| Formula | Space group | Method | States at Fermi level with spin-orbit coupling [per eV per atom] | Cohesive energy with spin-orbit coupling [eV/atom] |
|---|---|---|---|---|
| V2Rh9Pt | P4/mmm | DFT-r2SCAN | 0.86 | 5.44 |